[rev-vdW-DF2//r2SCAN+rVV10] Si(111) with a full top-site H termination (one H per top Si atom) after adsorbing 10.4 H per nm², A = 1.15 nm² per surface cell (remark: a rebuilt layer, which a real surface needn't reach; r2SCAN+rVV10 missed its lab check on level shifts): surface-modification-induced change in vacuum level relative to the electrostatic potential at the slab center = -0.05 eV
[HSE06//r2SCAN+rVV10] hydroxylated m-HfO2 (001) surface, bridging OH density 7.6 nm⁻², following replacement of 1.9 OH nm⁻² by F, A = 1.05 nm² per surface cell: surface-modification-induced change in vacuum level relative to the electrostatic potential at the slab center = 0.35 eV
[RPBE//r2SCAN+rVV10] rearranged OH-terminated amorphous Al2O3 after adsorption of 7.2 HF/nm², A = 1.11 nm² per surface cell (remark: a rebuilt layer, which a real surface needn't reach; one patch of a glass that a learned potential made): surface-modification-induced change in vacuum level relative to the electrostatic potential at the slab center = 1.58 eV